PBEsol predicts that the (100) surface of Nb6MoRu intermetallic in #139 (9.1-Å-thick slab) has an electron work function of 4.42 eV.
r2SCAN+SOC gives the (11-20) surface of Au3ZnSn3 intermetallic in #148 (7.9-Å-thick slab) an electron work function of 4.38 eV.
PBEsol gives the (110) surface of titanium niobium antimonide Ti2NbSb in #123 (12.2-Å-thick slab) an electron work function of 4.29 eV.
PBEsol gives the (110) surface of RhPtCu4 intermetallic in #123 (3.8-Å-thick slab) an electron work function of 5.22 eV.